DFT results

| crystal | space group | theory | mean distance from the Al site to its 4 nearest neighbours [Å] |
|---|---|---|---|
| Al6AsSb5 | Pm, #6 | DFT (PBEsol) | 2.638 |
| Al2TeSe | Cm, #8 | PBE+D3(BJ) | 2.564 |